Calculated properties

Task: estimate the HSE06 on r2SCAN geometries result for an In atom (bonded to 5 O and 1 H; to 5 O without the defect; 2.00 Å from the defect) at interstitial H (charge -1; as H on metal; nearest metals In at 1.8 Å, In at 2.0 Å, In at 3.1 Å, In at 3.2 Å and In at 3.2 Å) in amorphous-phase In₂O₃ (remark: such values missed their lab check, which had only other elements; a learned potential made the glass; usually not the lowest form at this charge; the sign means little, as η is near 1).
Answer: C_Q(¹¹⁵In) -126 MHz

Task: estimate the r2SCAN meta-GGA result for an In atom (bonded to 6 O; 3.48 Å from the defect) at interstitial H (charge -1; as a hydroxyl; nearest metals Ga at 2.5 Å, In at 2.6 Å, In at 2.7 Å, Ga at 2.8 Å and In at 3.5 Å) in amorphous In-Ga oxide (In:Ga = 2:1) (remark: such values missed their lab check, which had only other elements; a learned potential made the glass; it may ionize in a larger cell; metals trap two of the electrons, and in HSE06 such forms are almost never as stable as charge +1; the sign means little, as η is near 1).
Answer: C_Q(¹¹⁵In) 159 MHz and EFG asymmetry parameter η 0.99

Task: estimate the LAK on r2SCAN geometries result for an In atom (bonded to 5 O; 2.65 Å from the defect) at interstitial H (charge +1; as a hydroxyl; nearest metals Zn at 2.4 Å, In at 2.6 Å, In at 2.7 Å, In at 2.8 Å and Zn at 2.8 Å) in a-InZnO (In:Zn = 5:1) (remark: such values missed their lab check, which had only other elements; a learned potential made the glass).
Answer: C_Q(¹¹⁵In) -145 MHz

Q: What does LAK on r2SCAN geometries give for an In atom (bonded to 6 O; 3.06 Å from the defect) at interstitial H (charge +1; as a hydroxyl; nearest metals Ga at 2.5 Å, Zn at 2.6 Å, Zn at 2.8 Å, In at 2.9 Å and In at 2.9 Å) in amorphous In-Ga-Zn oxide (In:Ga:Zn = 2:3:1) (remark: such values missed their lab check, which had only other elements; a learned potential made the glass)?
A: The C_Q(¹¹⁵In) is 257 MHz.

Q: What does r2SCAN with semicore states give for an In atom (bonded to 4 O at 2.05 to 2.10 Å) in a-InZnO (In:Zn = 1:2) (non-defective cell, melt-quench realization 5) (remark: such values missed their lab check, which had only other elements; a learned potential made the glass)?
A: The C_Q(¹¹⁵In) is -224 MHz.

Task: estimate the r2SCAN meta-GGA result for an In atom (bonded to 6 O; 3.49 Å from the defect) at interstitial H (charge -1; as H on metal; nearest metals Zn at 2.0 Å, In at 2.0 Å, Zn at 2.0 Å, Zn at 2.3 Å and Zn at 3.1 Å) in a-InZnO (In:Zn = 2:1) (remark: such values missed their lab check, which had only other elements; a learned potential made the glass; it may ionize in a larger cell; usually not the lowest form at this charge; the sign means little, as η is near 1).
Answer: C_Q(¹¹⁵In) -134 MHz and EFG asymmetry parameter η 0.94

Task: estimate the r2SCAN meta-GGA result for an In atom (bonded to 5 O; 3.83 Å from the defect) at an O vacancy with one H 2.1 Å away (charge -1; as H on metal; the missing O was bonded to 2 Ga and 1 Zn; the metals nearest to the vacant site are Ga at 1.4 Å, Ga at 1.4 Å, Zn at 1.9 Å, Ga at 3.8 Å and In at 3.8 Å) in low-density a-InGaZnO₄ (ρ = 5.24 g/cm³) (remark: such values missed their lab check, which had only other elements; a learned potential made the glass; metals trap two of the electrons, and in HSE06 such forms are almost never as stable as charge +1).
Answer: C_Q(¹¹⁵In) 260 MHz and EFG asymmetry parameter η 0.37

Q: What does r2SCAN with semicore states give for an In atom (bonded to 7 O at 2.08 to 2.64 Å) in a-InGaO (In:Ga = 3:1) (non-defective cell, melt-quench realization 8) (remark: such values missed their lab check, which had only other elements; a learned potential made the glass)?
A: The C_Q(¹¹⁵In) is -137 MHz.

Task: estimate the HSE06 on r2SCAN geometries result for an In atom (bonded to 5 O; to 6 O without the defect; 3.41 Å from the defect) at interstitial H (charge -1; as a hydroxyl; nearest metals Ga at 2.4 Å, In at 2.7 Å, Ga at 2.8 Å, Ga at 3.0 Å and Ga at 3.0 Å) in amorphous 3:2:1 indium-gallium-zinc oxide (remark: such values missed their lab check, which had only other elements; a learned potential made the glass; metals trap two of the electrons, and in HSE06 such forms are almost never as stable as charge +1; the sign means little, as η is near 1).
Answer: C_Q(¹¹⁵In) -250 MHz

Task: estimate the HSE06 on r2SCAN geometries result for an In atom (neighbours O at 2.11, 2.15, 2.29, 2.34 and 2.60 Å; H at 1.94 Å; nearest metal Ga at 3.38 Å; 1.94 Å from the defect) at an O vacancy holding two H (charge 0; as two H on metals; the missing O was bonded to 4 In; nearest metals In at 2.1 Å, In at 2.2 Å, In at 2.4 Å, In at 2.6 Å and In at 3.8 Å) in amorphous 3:1:1 indium-gallium-zinc oxide (remark: such values missed their lab check, which had only other elements; a learned potential made the glass; the structure isn't a minimum in HSE06).
Answer: C_Q(¹¹⁵In) -268 MHz and EFG asymmetry parameter η 0.77

Q: What does HSE06 on r2SCAN geometries give for an In atom (bonded to 5 O and 1 H; to 5 O without the defect; 2.42 Å from the defect) at an O vacancy with one H 2.4 Å away (charge -1; as H on metal; the missing O was bonded to 1 In and 2 Zn; the metals nearest to the vacant site are Zn at 1.5 Å, Zn at 1.6 Å, In at 2.4 Å, Zn at 2.8 Å and Zn at 2.9 Å) in amorphous 5:1:6 indium-gallium-zinc oxide (remark: such values missed their lab check, which had only other elements; a learned potential made the glass; it may ionize in a larger cell; metals trap two of the electrons, and in HSE06 such forms are almost never as stable as charge +1)?
A: The C_Q(¹¹⁵In) is -170 MHz.

Task: estimate the LAK on r2SCAN geometries result for an In atom (bonded to 4 O; to 6 O without the defect; 2.69 Å from the defect) at an O vacancy (charge +2; the missing O was bonded to 3 In and 1 Zn; nearest metals In at 2.1 Å, In at 2.4 Å, In at 2.7 Å, Zn at 2.8 Å and Zn at 3.4 Å) in amorphous 2:1:3 indium-gallium-zinc oxide (remark: such values missed their lab check, which had only other elements; a learned potential made the glass; includes a lasting rearrangement of the glass).
Answer: C_Q(¹¹⁵In) -229 MHz

Q: What does LAK on r2SCAN geometries give for an In atom (neighbours O at 2.05, 2.06, 2.08, 2.22 and 2.23 Å; nearest metal In at 3.29 Å; 2.56 Å from the defect) at interstitial H (charge +1; as a hydroxyl; nearest metals Ga at 2.4 Å, In at 2.6 Å, In at 2.6 Å, In at 2.7 Å and In at 2.9 Å) in a-InGaO (In:Ga = 1:1) (remark: such values missed their lab check, which had only other elements; a learned potential made the glass)?
A: The C_Q(¹¹⁵In) is 196 MHz and the EFG asymmetry parameter η is 0.56.

Q: What does LAK on r2SCAN geometries give for an In atom (bonded to 6 O; 3.74 Å from the defect) at interstitial H (charge -1; as H on metal; nearest metals In at 1.9 Å, In at 2.2 Å, Ga at 2.9 Å, Zn at 2.9 Å and In at 3.1 Å) in amorphous 10:1:1 indium-gallium-zinc oxide (remark: such values missed their lab check, which had only other elements; a learned potential made the glass; usually not the lowest form at this charge)?
A: The C_Q(¹¹⁵In) is -201 MHz.

Task: estimate the r2SCAN with semicore states result for an In atom (bonded to 5 O at 2.07 to 2.33 Å) in a-InGaO (In:Ga = 1:2) (non-defective cell, melt-quench realization 3) (remark: such values missed their lab check, which had only other elements; a learned potential made the glass).
Answer: C_Q(¹¹⁵In) 299 MHz

Task: estimate the HSE06 on r2SCAN geometries result for an In atom (bonded to 5 O; 3.85 Å from the defect) at an O vacancy holding one H (charge -1; as H on metal; the missing O was bonded to 1 In and 3 Zn; nearest metals Zn at 1.9 Å, Zn at 2.0 Å, Zn at 2.1 Å, In at 2.6 Å and Zn at 3.1 Å) in amorphous In-Zn oxide (In:Zn = 1:5) (remark: such values missed their lab check, which had only other elements; a learned potential made the glass; metals trap two of the electrons, and in HSE06 such forms are almost never as stable as charge +1).
Answer: C_Q(¹¹⁵In) -43 MHz